Calculated properties

crystal	case	theory	change in supercell volume on replacing one nitrogen atom with phosphorus [Å³]
rock-salt TaN	dilute P dopant	DFT (r2SCAN)	11.1